Calculated properties

| Compound | Space group | Functional | States at the Fermi level [per eV per atom] |
|---|---|---|---|
| TaCo3B2 | P6/mmm | r2SCAN | 0.45 |
| LaCu4Ga6 | P-6m2 | r2SCAN | 0.33 |
| Ti5Sn3Si | P63/mcm | r2SCAN | 0.65 |
| BaAlBi2 | P4/nmm | r2SCAN+rVV10 | 0.41 |
| MgAg5Ga6 | C2/m | r2SCAN | 0.29 |
| LaAgSn2 | Cmcm | r2SCAN | 0.40 |
| Bi3AmS6 | P21/m | r2SCAN+rVV10 | 0.28 |
| PdCu3Zn6 | P21/m | r2SCAN | 0.25 |